DFT results

We ran DFT-r2SCAN on fergusonite lutetium tantalate in #15 (-1% (001) biaxial strain) and found that its m<sub>e</sub>* is 1.61 m₀.
We ran mBEEF on W<sub>2</sub>NbSe<sub>4</sub>Te<sub>2</sub> in #156 and found that its density of states within about 0.2 eV of the Fermi energy is 0.495 states/eV per atom.